amorphous Ga2O3, O atom (neighbours Ga at 1.86 Å (which has 4 O), Ga at 1.88 Å (4 O), Ga at 1.92 Å (2 O); 2.72 Å from the defect) at an O vacancy holding one H (charge 0; as H on metal; the missing O was bonded to 2 Ga; nearest metals Ga at 1.2 Å, Ga at 2.2 Å, Ga at 3.2 Å, Ga at 3.5 Å and Ga at 3.5 Å)
functional: r²SCAN
remark: a learned potential made the glass; this form is never the stable one in HSE06
s contribution to the local spin moment in the PAW sphere: 0.006 electrons
l = 1 projected spin population in the atom's PAW augmentation sphere: 0.022 electrons

low-density amorphous InGaZnO4 (5.53 g/cm³), Zn atom (neighbours O at 1.94, 1.99, 2.02 and 2.05 Å; nearest metal Ga at 3.07 Å; 3.26 Å from the defect) at an O vacancy (charge +1; the missing O was bonded to 2 In and 1 Ga; nearest metals In at 2.0 Å, Ga at 2.0 Å, In at 2.7 Å, Ga at 2.9 Å and Zn at 3.3 Å)
functional: HSE06 on r2SCAN geometries
remark: a learned potential made the glass; this form is never the stable one in HSE06
s contribution to the local spin moment in the PAW sphere: -0.001 electrons
l = 1 projected spin population in the atom's PAW augmentation sphere: -0.001 electrons
d-orbital spin population in the atom's PAW sphere: 0.001 electrons

amorphous In-Ga-Zn-O (In:Ga:Zn = 1:2:1), O atom (neighbours Zn at 2.06 Å (which has 4 O), Zn at 2.06 Å (4 O), In at 2.17 Å (5 O), In at 2.19 Å (5 O); 2.94 Å from the defect) at an O vacancy holding one H (charge 0; as H on metal; the missing O was bonded to 3 In and 1 Ga; nearest metals Ga at 2.2 Å, In at 2.4 Å, In at 2.5 Å, In at 2.6 Å and Zn at 3.1 Å)
functional: HSE06 on r2SCAN geometries
remark: a learned potential made the glass; it may ionize in a larger cell; this form is never the stable one in HSE06
s contribution to the local spin moment in the PAW sphere: 0.012 electrons
l = 1 projected spin population in the atom's PAW augmentation sphere: 0.076 electrons

amorphous In-Ga-O with In:Ga = 1:5, O atom (neighbours Ga at 1.84 Å (which has 4 O), Ga at 1.85 Å (4 O), Ga at 1.96 Å (5 O); H at 2.12 Å; 2.12 Å from the defect) at interstitial H (charge 0; as unbonded H; nearest metals Ga at 2.2 Å, Ga at 2.9 Å, Ga at 3.0 Å, Ga at 3.1 Å and Ga at 3.1 Å)
functional: r²SCAN
remark: a learned potential made the glass; this form is never the stable one in HSE06
s contribution to the local spin moment in the PAW sphere: 0.006 electrons
l = 1 projected spin population in the atom's PAW augmentation sphere: 0.078 electrons

amorphous In-Ga-Zn oxide (In:Ga:Zn = 2:1:1), In atom (neighbours O at 2.11, 2.15, 2.21, 2.21 and 2.22 Å; nearest metal Ga at 3.13 Å; 2.25 Å from the defect) at an O vacancy (charge +1; the missing O was bonded to 3 In and 1 Zn; nearest metals In at 2.0 Å, Zn at 2.1 Å, In at 2.3 Å, In at 2.3 Å and In at 3.7 Å)
functional: HSE06 on r2SCAN geometries
remark: a learned potential made the glass; it may ionize in a larger cell; this form is never the stable one in HSE06
s contribution to the local spin moment in the PAW sphere: 0.023 electrons
l = 1 projected spin population in the atom's PAW augmentation sphere: 0.016 electrons
d-orbital spin population in the atom's PAW sphere: 0.004 electrons

amorphous In-Ga-Zn-O (In:Ga:Zn = 1:1:2), Ga atom (neighbours O at 1.82, 1.86 and 1.86 Å; nearest metal Zn at 2.88 Å; 1.59 Å from the defect) with the most spin in its sphere at an O vacancy (charge +1; the missing O was bonded to 1 Ga and 3 Zn; nearest metals Ga at 1.6 Å, Zn at 2.0 Å, Zn at 2.1 Å, Zn at 2.3 Å and Zn at 3.3 Å)
functional: LAK on r2SCAN geometries
remark: a learned potential made the glass; this form is never the stable one in HSE06
s contribution to the local spin moment in the PAW sphere: 0.065 electrons
l = 1 projected spin population in the atom's PAW augmentation sphere: 0.091 electrons
d-orbital spin population in the atom's PAW sphere: 0.010 electrons

amorphous In-Ga-Zn oxide (In:Ga:Zn = 5:1:3), O atom (neighbours Ga at 1.85 Å (which has 4 O), Zn at 2.00 Å (4 O), In at 2.11 Å (6 O); 2.42 Å from the defect) at interstitial H (charge 0; as H on metal; nearest metals Zn at 1.7 Å, In at 2.2 Å, Zn at 2.6 Å, Ga at 3.0 Å and Ga at 3.2 Å)
functional: LAK on r2SCAN geometries
remark: a learned potential made the glass; the structure isn't a minimum in HSE06; this form is never the stable one in HSE06
s contribution to the local spin moment in the PAW sphere: 0.005 electrons
l = 1 projected spin population in the atom's PAW augmentation sphere: 0.113 electrons

amorphous In-Ga-Zn-O (In:Ga:Zn = 3:1:1), In atom (neighbours O at 2.02, 2.11, 2.13, 2.17 and 2.45 Å; nearest metal In at 3.24 Å; 4.25 Å from the defect) at an O vacancy (charge +1; the missing O was bonded to 2 In and 1 Ga; nearest metals Ga at 1.9 Å, In at 2.2 Å, In at 2.6 Å, In at 3.5 Å and In at 3.7 Å)
functional: r²SCAN
remark: a learned potential made the glass; it may ionize in a larger cell; this form is never the stable one in HSE06
s contribution to the local spin moment in the PAW sphere: 0.013 electrons
l = 1 projected spin population in the atom's PAW augmentation sphere: 0.004 electrons
d-orbital spin population in the atom's PAW sphere: 0.001 electrons

amorphous In-Ga-Zn-O (In:Ga:Zn = 1:1:4), Zn atom (neighbours O at 1.98, 2.02, 2.08 and 2.24 Å; nearest metal Zn at 2.96 Å; 1.9 Å from the defect) at an O vacancy (charge +1; the missing O was bonded to 3 Zn; nearest metals Zn at 1.9 Å, Zn at 1.9 Å, Zn at 2.5 Å, Zn at 3.0 Å and Zn at 3.0 Å)
functional: LAK on r2SCAN geometries
remark: a learned potential made the glass; it may ionize in a larger cell; this form is never the stable one in HSE06
s contribution to the local spin moment in the PAW sphere: 0.036 electrons
l = 1 projected spin population in the atom's PAW augmentation sphere: 0.030 electrons
d-orbital spin population in the atom's PAW sphere: 0.007 electrons

amorphous In-Ga-Zn oxide (In:Ga:Zn = 2:1:2), In atom (neighbours O at 2.08, 2.11, 2.12 and 2.18 Å; H at 2.04 Å; nearest metal Zn at 2.97 Å; 2.04 Å from the defect) at interstitial H (charge 0; as H on metal; nearest metals Zn at 1.7 Å, In at 2.0 Å, Zn at 3.1 Å, In at 3.2 Å and Ga at 3.3 Å)
functional: HSE06 on r2SCAN geometries
remark: a learned potential made the glass; the structure isn't a minimum in HSE06; this form is never the stable one in HSE06
s contribution to the local spin moment in the PAW sphere: -0.008 electrons
l = 1 projected spin population in the atom's PAW augmentation sphere: 0.006 electrons
d-orbital spin population in the atom's PAW sphere: 0.017 electrons

amorphous In-Zn oxide (In:Zn = 1:5), In atom (neighbours O at 2.13, 2.13, 2.14 and 2.24 Å; nearest metal Zn at 2.81 Å; 2.28 Å from the defect) with the most spin in its sphere at an O vacancy holding one H (charge 0; as H on metal; the missing O was bonded to 2 In and 1 Zn; nearest metals In at 2.3 Å, Zn at 2.5 Å, Zn at 2.6 Å, In at 2.7 Å and In at 2.8 Å)
functional: r²SCAN
remark: a learned potential made the glass; the structure isn't a minimum in HSE06; this form is never the stable one in HSE06
s contribution to the local spin moment in the PAW sphere: 0.078 electrons
l = 1 projected spin population in the atom's PAW augmentation sphere: 0.089 electrons
d-orbital spin population in the atom's PAW sphere: 0.009 electrons

amorphous In-Ga-Zn-O (In:Ga:Zn = 1:3:6), O atom (neighbours Ga at 1.90 Å (which has 3 O), Zn at 1.93 Å (4 O), Zn at 1.99 Å (4 O), Zn at 2.28 Å (5 O); 2.73 Å from the defect) at an O vacancy (charge +1; the missing O was bonded to 2 Ga and 1 Zn; nearest metals Ga at 1.8 Å, Zn at 2.2 Å, Ga at 2.3 Å, Zn at 3.1 Å and Ga at 3.1 Å)
functional: r²SCAN
remark: a learned potential made the glass; it may ionize in a larger cell; this form is never the stable one in HSE06
s contribution to the local spin moment in the PAW sphere: 0.008 electrons
l = 1 projected spin population in the atom's PAW augmentation sphere: 0.054 electrons

amorphous In-Zn-O with In:Zn = 1:2, In atom (neighbours O at 2.10, 2.10, 2.12, 2.13, 2.37 and 2.52 Å; nearest metal In at 3.05 Å; 4.2 Å from the defect) at an O vacancy (charge +1; the missing O was bonded to 2 In and 2 Zn; nearest metals In at 1.8 Å, Zn at 2.0 Å, In at 2.6 Å, Zn at 3.0 Å and Zn at 3.0 Å)
functional: r²SCAN
remark: a learned potential made the glass; this form is never the stable one in HSE06
s contribution to the local spin moment in the PAW sphere: 0.001 electrons
l = 1 projected spin population in the atom's PAW augmentation sphere: 0.000 electrons
d-orbital spin population in the atom's PAW sphere: 0.001 electrons

amorphous In-Ga-Zn-O (In:Ga:Zn = 5:1:6), In atom (neighbours O at 2.09, 2.12 and 2.13 Å; nearest metal Zn at 2.94 Å; 2.29 Å from the defect) with the most spin in its sphere at an O vacancy holding one H (charge 0; as H on metal; the missing O was bonded to 2 In and 2 Zn; nearest metals Zn at 1.9 Å, Zn at 2.1 Å, In at 2.1 Å, In at 2.3 Å and In at 3.7 Å)
functional: LAK on r2SCAN geometries
remark: a learned potential made the glass; this form is never the stable one in HSE06
s contribution to the local spin moment in the PAW sphere: 0.065 electrons
l = 1 projected spin population in the atom's PAW augmentation sphere: 0.066 electrons
d-orbital spin population in the atom's PAW sphere: 0.001 electrons

amorphous In-Ga-Zn-O (In:Ga:Zn = 1:3:2), O atom (neighbours Ga at 1.79 Å (which has 3 O), Ga at 1.99 Å (5 O), In at 2.14 Å (5 O); 2.1 Å from the defect) at an O vacancy (charge +1; the missing O was bonded to 2 Ga and 1 Zn; nearest metals Zn at 2.0 Å, Ga at 2.3 Å, Ga at 2.4 Å, Ga at 3.0 Å and In at 3.4 Å)
functional: LAK on r2SCAN geometries
remark: a learned potential made the glass; this form is never the stable one in HSE06
s contribution to the local spin moment in the PAW sphere: 0.008 electrons
l = 1 projected spin population in the atom's PAW augmentation sphere: 0.070 electrons

amorphous Ga-Zn-O with Ga:Zn = 1:5, Zn atom (neighbours O at 1.91, 1.98 and 2.05 Å; nearest metal Zn at 2.81 Å; 2.03 Å from the defect) with the most spin in its sphere at an O vacancy holding one H (charge 0; as H on metal; the missing O was bonded to 5 Zn; nearest metals Zn at 2.0 Å, Zn at 2.2 Å, Zn at 2.2 Å, Zn at 2.4 Å and Zn at 2.4 Å)
functional: r²SCAN
remark: a learned potential made the glass; it may ionize in a larger cell; this form is never the stable one in HSE06
s contribution to the local spin moment in the PAW sphere: 0.072 electrons
l = 1 projected spin population in the atom's PAW augmentation sphere: 0.055 electrons
d-orbital spin population in the atom's PAW sphere: 0.006 electrons